We ran HSE06 on Pd5HgSe (P4/mmm) and found that its density of states N(E) averaged over approximately E_F ± 0.4 eV is 0.245 states/eV per atom. We ran LDA on Fe4CoAl2 (R-3m) and found that its magnetic moment per atom is 0.99 μB/atom. When a germanium dopant on a phosphorus site in In4NP2As (Pmm2) (substitution level 1/8) is calculated with GGA-PBEsol, the density of states N(E) averaged over approximately E_F ± 0.4 eV is 0.174 states/eV per atom. We ran EV93 on Cs2SrZn2S4 (C2/m) and found that its conduction-band effective mass is 0.36 m₀.